With r²SCAN, we obtain for the double perovskite IrCoLa2O6(10-2) surface a surface energy per unit area of 1.4 J m-2.